Simulation summary

- VWN2 (Imm2), +1% biaxial strain in the (010) plane: PET-OMAD-S (machine-learned potential) energy relative to the unstrained structure 3.721 meV per atom, average in-plane stress (tensile positive) 6.200 GPa